Compound; Space group; Method; Result
Y₂Pt₉Cu; P4/mmm; r2SCAN; "ε″ (interband, 3 eV) 15; ε″ (interband, 5 eV) 9.3"
YZnSi; P6₃/mmc; r2SCAN; "ε″ (interband, 3 eV) 11; ε″ (interband, 5 eV) 10"
Sr2Pd15Au2; R-3m; r2SCAN; "ε″ (interband, 0.5 eV) 87; ε″ (interband, 0.75 eV) 53; ε″ (interband, 1 eV) 41; ε″ (interband, 1.25 eV) 29; ε″ (interband, 1.5 eV) 22; ε″ (interband, 2 eV) 15"
Y₄Cu₃Zn; Pmmm; r2SCAN; "ε″ (interband, 3 eV) 7.5; ε″ (interband, 5 eV) 7.4"
Zr5Pb3Sb; P63/mcm; r2SCAN; "ε″ (interband, 3 eV) 18; ε″ (interband, 5 eV) 12"
Ca₂Cu₂In; Cmmm; r2SCAN; "ε″ (interband, 3 eV) 7.0; ε″ (interband, 5 eV) 3.7"
SrPdPtSn; R3m; r2SCAN; "ε″ (interband, 3 eV) 5.3; ε″ (interband, 5 eV) 4.7"
LaRh₂Sn₂; P4/nmm; r2SCAN; "ε″ (interband, 0.5 eV) 66; ε″ (interband, 0.75 eV) 54; ε″ (interband, 1 eV) 35; ε″ (interband, 1.25 eV) 21; ε″ (interband, 1.5 eV) 16; ε″ (interband, 2 eV) 15"
Au₂PtIn; I-4m2; r2SCAN; "ε″ (interband, 3 eV) 15; ε″ (interband, 5 eV) 7.0"
LaZrIn₆; P4/mmm; r2SCAN; "ε″ (interband, 0.5 eV) 101; ε″ (interband, 0.75 eV) 41; ε″ (interband, 1 eV) 22; ε″ (interband, 1.25 eV) 22; ε″ (interband, 1.5 eV) 34; ε″ (interband, 2 eV) 27"
Y₃Mg₃RhPd₂; P-62m; r2SCAN; "ε″ (interband, 0.5 eV) 92; ε″ (interband, 0.75 eV) 55; ε″ (interband, 1 eV) 41; ε″ (interband, 1.25 eV) 25; ε″ (interband, 1.5 eV) 21; ε″ (interband, 2 eV) 11"
Pd₇P₃; R-3; r2SCAN; "ε″ (interband, 3 eV) 9.7; ε″ (interband, 5 eV) 7.8"
Sc₅Mg₂Ag₂Zn; P4/mbm; r2SCAN; "ε″ (interband, 3 eV) 8.0; ε″ (interband, 5 eV) 11"
CoNiPd₂; P4/mmm; r2SCAN; "ε″ (interband, 0.5 eV) 38; ε″ (interband, 0.75 eV) 37; ε″ (interband, 1 eV) 32; ε″ (interband, 1.25 eV) 29; ε″ (interband, 1.5 eV) 27; ε″ (interband, 2 eV) 23"
CoAuSe₄; P2/m; r2SCAN; "ε″ (interband, 0.5 eV) 0.01; ε″ (interband, 0.75 eV) 0.80; ε″ (interband, 1 eV) 7.5; ε″ (interband, 1.25 eV) 18; ε″ (interband, 1.5 eV) 22; ε″ (interband, 2 eV) 21"
Ce2NiB10; Pbam; r2SCAN; "ε″ (interband, 0.5 eV) 55; ε″ (interband, 0.75 eV) 34; ε″ (interband, 1 eV) 22; ε″ (interband, 1.25 eV) 18; ε″ (interband, 1.5 eV) 18; ε″ (interband, 2 eV) 13"
SrAg₃Al₃; P2₁/m; r2SCAN; "ε″ (interband, 0.5 eV) 89; ε″ (interband, 0.75 eV) 78; ε″ (interband, 1 eV) 50; ε″ (interband, 1.25 eV) 33; ε″ (interband, 1.5 eV) 28; ε″ (interband, 2 eV) 20"
Y4PS3; Cmmm; r2SCAN; "ε″ (interband, 0.5 eV) 58; ε″ (interband, 0.75 eV) 12; ε″ (interband, 1 eV) 4.4; ε″ (interband, 1.25 eV) 2.1; ε″ (interband, 1.5 eV) 1.4; ε″ (interband, 2 eV) 0.96"
La₅Pd₅Pt₂; C2/m; r2SCAN; "ε″ (interband, 0.5 eV) 68; ε″ (interband, 0.75 eV) 37; ε″ (interband, 1 eV) 24; ε″ (interband, 1.25 eV) 20; ε″ (interband, 1.5 eV) 19; ε″ (interband, 2 eV) 15"
Sb₄AsTe₇; P-3m1; r2SCAN+rVV10; "ε″ (interband, 0.5 eV) 57; ε″ (interband, 0.75 eV) 48; ε″ (interband, 1 eV) 37; ε″ (interband, 1.25 eV) 81; ε″ (interband, 1.5 eV) 74; ε″ (interband, 2 eV) 47"
Y₂ScAgO; P4/mmm; r2SCAN; "ε″ (interband, 0.5 eV) 18; ε″ (interband, 0.75 eV) 21; ε″ (interband, 1 eV) 20; ε″ (interband, 1.25 eV) 18; ε″ (interband, 1.5 eV) 18; ε″ (interband, 2 eV) 16"
V5W4Ru; P4/mmm; r2SCAN; "ε″ (interband, 0.5 eV) 68; ε″ (interband, 0.75 eV) 49; ε″ (interband, 1 eV) 43; ε″ (interband, 1.25 eV) 38; ε″ (interband, 1.5 eV) 33; ε″ (interband, 2 eV) 26"
Sr₂Rh₄Ga₃Sn; P-4m2; r2SCAN; "ε″ (interband, 0.5 eV) 78; ε″ (interband, 0.75 eV) 43; ε″ (interband, 1 eV) 36; ε″ (interband, 1.25 eV) 32; ε″ (interband, 1.5 eV) 23; ε″ (interband, 2 eV) 16"
Pt₃ZnSi₅; C2/c; r2SCAN; "ε″ (interband, 3 eV) 8.8; ε″ (interband, 5 eV) 9.8"